Calculated properties

DFT-r2SCAN gives YPS (Pnma, orthorhombic) (remark: without LO-TO splitting) a highest zone-center phonon frequency of 420 cm-1.